Calculated properties

AlAg (R-3m) by SCAN => density of states N(E) averaged over approximately E<sub>F</sub> ± 0.2 eV 0.325 states/eV per atom, Fermi-surface average of v<sub>F</sub> 9.680 10⁵ m/s
Zr<sub>2</sub>O<sub>3</sub>S (Pmm2) by HSE06@PBE => calculated band-gap energy 3.3 eV
Ga<sub>2</sub>AlPAs<sub>2</sub> (I-4m2) by PBEsol+D3(BJ) => ΔE<sub>f</sub> -0.3 eV/atom
CrAl<sub>2</sub>N<sub>3</sub> (Pmmn), at the lattice parameters of TiAl<sub>2</sub>N<sub>3</sub> by DFT-PBE (remark: doubtful) => density of states N(E) averaged over approximately E<sub>F</sub> ± 0.4 eV 0.153 states/eV per atom, spin polarization near the Fermi level 42.69 %